First-principles data

ωB97M-V/SMD//B3LYP-D4 run on third intermediate in the aqueous cleavage of the Si-O bond of Si(OH)F2-OSiH3 (a cluster model of SiO2) by HF2⁻, 3 further explicit waters, etchant at 1 mol/L, associative path; at this point: adduct finished: Si-O Wiberg bond order (bond to the leaving group) = 0.36, IAO net charge q(Si) of the central atom = 1.97 e, IAO partial charge of the leaving oxygen atom = -0.84 e
ωB97M-V/SMD//B3LYP-D4 run on first transition state in the aqueous cleavage of the Si-O bond of Si(OH)3-OZr(OH)3 (a cluster model of a silicate of Zr) by HF2⁻, 3 further explicit waters, etchant at 1 mol/L, associative path; at this point: Si-F forms finished: Si-O Wiberg bond order (bond to the leaving group) = 0.74, IAO net charge q(Si) of the central atom = 1.88 e, IAO partial charge of the leaving oxygen atom = -0.94 e, WBI(Si–F, forming) = 0.26
ωB97M-V/SMD//B3LYP-D4 run on fourth transition state in the aqueous cleavage of the Si-O bond of SiF3-OSiH3 (a cluster model of SiO2) by H2PO4⁻, 3 further explicit waters, etchant at 1 mol/L, associative path; at this point: H transfer finished: Si-O Wiberg bond order (bond to the leaving group) = 0.44, IAO net charge q(Si) of the central atom = 1.93 e, IAO partial charge of the leaving oxygen atom = -0.93 e
ωB97M-V/SMD//B3LYP-D4 run on fifth transition state in the aqueous cleavage of the Si-O bond of Si(OH)3-OAl(OH)2(H2O) (a cluster model of a silicate of Al) by HF, 3 further explicit waters, etchant at 1 mol/L, associative path; at this point: Si-O breaks finished: Si-O Wiberg bond order (bond to the leaving group) = 0.21, IAO net charge q(Si) of the central atom = 1.95 e, IAO partial charge of the leaving oxygen atom = -0.91 e
ωB97M-V/SMD//B3LYP-D4 run on the first transition state in the aqueous cleavage of the Si-O bond of Si(CH3)(OH)2-OSiH3 (a cluster model of a low-k organosilicate) by water, 3 further explicit waters, in pure water, associative path; at this point: Si-O forms and 2 H transfers finished: Si-O Wiberg bond order (bond to the leaving group) = 0.53, IAO net charge q(Si) of the central atom = 1.76 e, IAO partial charge of the leaving oxygen atom = -1.05 e, WBI(Si–O, forming) = 0.49
ωB97M-V/SMD//B3LYP-D4 run on second transition state in the aqueous cleavage of the Si-O bond of SiF3-OSiH3 (a cluster model of SiO2) by HO2⁻ (keeping its O-O bond), 3 further explicit waters, etchant at 1 mol/L, associative path; at this point: Si-O forms finished: Si-O Wiberg bond order (bond to the leaving group) = 0.64, IAO net charge q(Si) of the central atom = 1.99 e, IAO partial charge of the leaving oxygen atom = -1.02 e, WBI(Si–O, forming) = 0.06
ωB97M-V/SMD//B3LYP-D4 run on the second transition state in the aqueous cleavage of the Si-O bond of Si(CH3)2(OH)-OSi(OH)3 (a cluster model of a low-k organosilicate) by water, 3 further explicit waters, in pure water, associative path; at this point: H transfer finished: Si-O Wiberg bond order (bond to the leaving group) = 0.48, IAO net charge q(Si) of the central atom = 1.69 e, IAO partial charge of the leaving oxygen atom = -1.04 e
ωB97M-V/SMD//B3LYP-D4 run on first transition state in the aqueous cleavage of the Si-O bond of Si(OH)3-OGe(OH)3 (a cluster model of SiGe's oxide) by HF with H3O⁺, 3 further explicit waters, etchant at 1 mol/L, its parts already together, associative path; at this point: Si-F forms and H transfer finished: Si-O Wiberg bond order (bond to the leaving group) = 0.70, IAO net charge q(Si) of the central atom = 1.92 e, IAO partial charge of the leaving oxygen atom = -0.97 e, WBI(Si–F, forming) = 0.27
ωB97M-V/SMD//B3LYP-D4 run on third transition state in the aqueous cleavage of the Si-O bond of Si(OH)-O at a corner of the cage Si4O6, whose other corners bear H (a cluster model of SiO2) by water, 3 further explicit waters, in pure water, associative path; at this point: Si-O breaks and H transfer finished: Si-O Wiberg bond order (bond to the leaving group) = 0.31, IAO net charge q(Si) of the central atom = 1.88 e, IAO partial charge of the leaving oxygen atom = -0.99 e
ωB97M-V/SMD//B3LYP-D4 run on 1st intermediate of aq. Si-O cleavage by H3PO4 (Si(OSiH3)3-OSiH3, cluster model for SiO2), 3 further explicit waters, etchant at 1 mol/L, associative path; at this point: adduct finished: Si-O Wiberg bond order (bond to the leaving group) = 0.63, IAO net charge q(Si) of the central atom = 1.85 e, IAO partial charge of the leaving oxygen atom = -0.98 e
ωB97M-V/SMD//B3LYP-D4 run on first transition state in the aqueous cleavage of the Si-O bond of Si(OH)3-OSiH3 (a cluster model of SiO2) by HF with HCl, 3 further explicit waters, etchant at 1 mol/L, its parts already together, associative path; at this point: Si-F forms and H transfer finished: Si-O Wiberg bond order (bond to the leaving group) = 0.64, IAO net charge q(Si) of the central atom = 1.91 e, IAO partial charge of the leaving oxygen atom = -1.03 e, WBI(Si–F, forming) = 0.26
ωB97M-V/SMD//B3LYP-D4 run on second transition state in the aqueous cleavage of the Si-O bond of Si(OH)2F-OH by H3PO4, 3 further explicit waters, etchant at 1 mol/L, associative path; at this point: H transfer finished: Si-O Wiberg bond order (bond to the leaving group) = 0.61, IAO net charge q(Si) of the central atom = 1.94 e, IAO partial charge of the leaving oxygen atom = -0.80 e
ωB97M-V/SMD//B3LYP-D4 run on fourth transition state in the aqueous cleavage of the Si-O bond of SiF3-OB(OH)2 (a cluster model of borosilicate glass) by water, 3 further explicit waters, in pure water, associative path; at this point: Si-O breaks finished: Si-O Wiberg bond order (bond to the leaving group) = 0.25, IAO net charge q(Si) of the central atom = 2.05 e, IAO partial charge of the leaving oxygen atom = -0.72 e
ωB97M-V/SMD//B3LYP-D4 run on second transition state in the aqueous cleavage of the Si-O bond of SiF3-OPO(OH)2 (a cluster model of phosphosilicate glass) by acid hydrolysis with H3O⁺, 3 further explicit waters, etchant at 1 mol/L, associative path; at this point: 2 H transfers finished: Si-O Wiberg bond order (bond to the leaving group) = 0.53, IAO net charge q(Si) of the central atom = 2.06 e, IAO partial charge of the leaving oxygen atom = -0.98 e
ωB97M-V/SMD//B3LYP-D4 run on transition state in the aqueous cleavage of the Si-O bond of Si(CH3)3-OSiH3 (a cluster model of a low-k organosilicate) by water (helped by NH3), 3 further explicit waters, etchant at 1 mol/L, direct path with no adduct; at this point: Si-O forms, Si-O breaks and H transfer finished: Si-O Wiberg bond order (bond to the leaving group) = 0.44, IAO net charge q(Si) of the central atom = 1.49 e, IAO partial charge of the leaving oxygen atom = -1.00 e, WBI(Si–O, forming) = 0.35
ωB97M-V/SMD//B3LYP-D4 run on first transition state in the aqueous cleavage of the Si-O bond of Si(OH)F2-OSiH3 (a cluster model of SiO2) by water (helped by acetic acid), 3 further explicit waters, etchant at 1 mol/L, associative path; at this point: Si-O forms finished: Si-O Wiberg bond order (bond to the leaving group) = 0.74, IAO net charge q(Si) of the central atom = 2.00 e, IAO partial charge of the leaving oxygen atom = -1.02 e, WBI(Si–O, forming) = 0.22
ωB97M-V/SMD//B3LYP-D4 run on first intermediate in the aqueous cleavage of the Si-O bond of Si(OH)2F-OSiH3 (a cluster model of SiO2) by HF with acetic acid, 3 further explicit waters, etchant at 1 mol/L, its parts already together, associative path; at this point: adduct finished: Si-O Wiberg bond order (bond to the leaving group) = 0.69, IAO net charge q(Si) of the central atom = 1.96 e, IAO partial charge of the leaving oxygen atom = -1.02 e
ωB97M-V/SMD//B3LYP-D4 run on the second intermediate in the aqueous cleavage of the Si-O bond of Si(CH3)(OH)2-OSiH3 (a cluster model of a low-k organosilicate) by HF, 3 further explicit waters, etchant at 1 mol/L, associative path; at this point: adduct finished: Si-O Wiberg bond order (bond to the leaving group) = 0.31, IAO net charge q(Si) of the central atom = 1.84 e, IAO partial charge of the leaving oxygen atom = -0.85 e, WBI of the newly formed Si–F bond = 0.52
ωB97M-V/SMD//B3LYP-D4 run on first transition state in the aqueous cleavage of the Si-O bond of SiF3-OSiH3 (a cluster model of SiO2) by HF2⁻ with NH4⁺, 3 further explicit waters, etchant at 1 mol/L, its parts already together, associative path; at this point: Si-F forms and H transfer finished: Si-O Wiberg bond order (bond to the leaving group) = 0.78, IAO net charge q(Si) of the central atom = 2.08 e, IAO partial charge of the leaving oxygen atom = -1.01 e, WBI(Si–F, forming) = 0.16
ωB97M-V/SMD//B3LYP-D4 run on first intermediate in the aqueous cleavage of the Si-O bond of Si(OSi(OH)3)F2-OSi(OH)3 (a cluster model of SiO2) by HF, 3 further explicit waters, etchant at 1 mol/L, associative path; at this point: adduct finished: Si-O Wiberg bond order (bond to the leaving group) = 0.66, IAO net charge q(Si) of the central atom = 2.01 e, IAO partial charge of the leaving oxygen atom = -1.02 e
ωB97M-V/SMD//B3LYP-D4 run on TS2 (Si(OH)3-OSi(OH)3 + HCl, Si–O cleavage, SiO2 cluster model, aq.), 3 further explicit waters, etchant at 1 mol/L, its parts already together, associative path; at this point: Si-O breaks finished: Si-O Wiberg bond order (bond to the leaving group) = 0.26, IAO net charge q(Si) of the central atom = 1.76 e, IAO partial charge of the leaving oxygen atom = -0.88 e
ωB97M-V/SMD//B3LYP-D4 run on the first intermediate in the aqueous cleavage of the Si-O bond of SiF3-OSiH3 (a cluster model of SiO2) by F⁻ with NH4⁺, 3 further explicit waters, etchant at 1 mol/L, its parts already together, associative path; at this point: adduct finished: Si-O Wiberg bond order (bond to the leaving group) = 0.68, IAO net charge q(Si) of the central atom = 2.04 e, IAO partial charge of the leaving oxygen atom = -1.01 e
ωB97M-V/SMD//B3LYP-D4 run on first transition state in the aqueous cleavage of the Si-O bond of Si(OH)3-OGa(OH)2(H2O) (a cluster model of a silicate of Ga) by acid hydrolysis with H3O⁺, 3 further explicit waters, etchant at 1 mol/L, associative path; at this point: Si-O forms finished: Si-O Wiberg bond order (bond to the leaving group) = 0.55, IAO net charge q(Si) of the central atom = 1.91 e, IAO partial charge of the leaving oxygen atom = -0.84 e, WBI(Si–O, forming) = 0.21
ωB97M-V/SMD//B3LYP-D4 run on the second intermediate in the aqueous cleavage of the Si-O bond of Si(OH)2-O in the ring Si(OH)2O(SiH2O)4 (a cluster model of SiO2) by H3PO4, 3 further explicit waters, etchant at 1 mol/L, associative path; at this point: adduct finished: Si-O Wiberg bond order (bond to the leaving group) = 0.32, IAO net charge q(Si) of the central atom = 1.88 e, IAO partial charge of the leaving oxygen atom = -0.84 e
ωB97M-V/SMD//B3LYP-D4 run on third intermediate in the aqueous cleavage of the Si-O bond of SiF3-OSi(OH)2F (a cluster model of SiO2) by HF2⁻, 3 further explicit waters, etchant at 1 mol/L, associative path; at this point: adduct finished: Si-O Wiberg bond order (bond to the leaving group) = 0.36, IAO net charge q(Si) of the central atom = 2.01 e, IAO partial charge of the leaving oxygen atom = -0.87 e
ωB97M-V/SMD//B3LYP-D4 run on first transition state in the aqueous cleavage of the Si-O bond of Si(OH)-O at a bridgehead of the cage Si(OSiH2O)3SiH (a cluster model of SiO2) by H3PO4, 3 further explicit waters, etchant at 1 mol/L, associative path; at this point: Si-O forms finished: Si-O Wiberg bond order (bond to the leaving group) = 0.63, IAO net charge q(Si) of the central atom = 1.89 e, IAO partial charge of the leaving oxygen atom = -1.02 e, WBI(Si–O, forming) = 0.22
ωB97M-V/SMD//B3LYP-D4 run on intermediate of the Si(OSiH3)2(OCH3)-OSiH3 + F⁻ reaction (Si–O cleavage, aqueous, SiO2 cluster model), 3 further explicit waters, etchant at 1 mol/L, associative path; at this point: adduct finished: Si-O Wiberg bond order (bond to the leaving group) = 0.65, IAO net charge q(Si) of the central atom = 1.87 e, IAO partial charge of the leaving oxygen atom = -1.00 e, WBI of the newly formed Si–F bond = 0.44
ωB97M-V/SMD//B3LYP-D4 run on second transition state in the aqueous cleavage of the Si-O bond of Si(OSiH3)(OH)2-OSiH3 (a cluster model of SiO2) by HF with HCl, 3 further explicit waters, etchant at 1 mol/L, its parts already together, associative path; at this point: H transfer finished: Si-O Wiberg bond order (bond to the leaving group) = 0.47, IAO net charge q(Si) of the central atom = 1.94 e, IAO partial charge of the leaving oxygen atom = -0.91 e
ωB97M-V/SMD//B3LYP-D4 run on intermediate of the aqueous Si(OH)2F-OSiH3 + H2F3⁻ reaction (Si–O cleavage, SiO2 cluster model), 3 further explicit waters, etchant at 1 mol/L, associative path; at this point: adduct finished: Si-O Wiberg bond order (bond to the leaving group) = 0.67, IAO net charge q(Si) of the central atom = 1.95 e, IAO partial charge of the leaving oxygen atom = -1.03 e
ωB97M-V/SMD//B3LYP-D4 run on the second transition state in the aqueous cleavage of the Si-O bond of Si(CH3)2(OH)-OSi(OH)3 (a cluster model of a low-k organosilicate) by acid hydrolysis with H3O⁺, 3 further explicit waters, etchant at 1 mol/L, associative path; at this point: Si-O breaks finished: Si-O Wiberg bond order (bond to the leaving group) = 0.21, IAO net charge q(Si) of the central atom = 1.66 e, IAO partial charge of the leaving oxygen atom = -0.88 e
ωB97M-V/SMD//B3LYP-D4 run on the third intermediate in the aqueous cleavage of the Si-O bond of Si(OH)F2-OSiH3 (a cluster model of SiO2) by F⁻ with NH4⁺, 3 further explicit waters, etchant at 1 mol/L, its parts already together, associative path; at this point: adduct finished: Si-O Wiberg bond order (bond to the leaving group) = 0.31, IAO net charge q(Si) of the central atom = 1.94 e, IAO partial charge of the leaving oxygen atom = -0.84 e
ωB97M-V/SMD//B3LYP-D4 run on first transition state in the aqueous cleavage of the Si-O bond of SiH2(OSiH3)-OSiH3 (a cluster model of hydrogen silsesquioxane) by HF, 3 further explicit waters, etchant at 1 mol/L, associative path; at this point: Si-F forms and 2 H transfers finished: Si-O Wiberg bond order (bond to the leaving group) = 0.64, IAO net charge q(Si) of the central atom = 1.36 e, IAO partial charge of the leaving oxygen atom = -1.00 e, WBI(Si–F, forming) = 0.34